We ran r2SCAN meta-GGA on a Zn atom (bonded to 4 O; 2.95 Å from the defect) at interstitial H (charge +1; as a hydroxyl; nearest metals Ga at 2.4 Å, Zn at 2.5 Å, Zn at 2.7 Å, Zn at 2.8 Å and Ga at 2.9 Å) in amorphous form of InGaZnO4 (remark: not checked against measurements; a learned potential made the glass; includes a lasting rearrangement of the glass; without the cell's charged background, about 0.2 eV higher per unit of positive charge; with the core hole its sign may differ) and found that its Zn 1s BE shift (initial state only) vs. mean Zn BE of the defect-free film is -0.02 eV and its initial-state contribution to the Zn 1s binding energy shift, referenced to the same atom with no defect present is -0.13 eV.